Calculated properties

Task: estimate the HSE result for Mg3ZnPb2S4Se2 (space group P1) (on the lattice of Mg3ZnCd2S4Se2).
Answer: calculated electronic band gap 2.66 eV

Q: What does HSE give for ScNi2Pt2Au (space group Imm2) (+2.4% biaxial strain in the (001) plane, other dimensions held)?
A: The calculated electronic band gap is 0.00 eV.

Q: What does r²SCAN give for SrPbHf2O6 (space group P4/mmm)?
A: The calculated electronic band gap is 3.74 eV.

Q: What does GGA-PBEsol give for Lu6Se5 (space group C2/m) (-0.8% biaxial strain in the (001) plane)?
A: The calculated electronic band gap is 0.00 eV.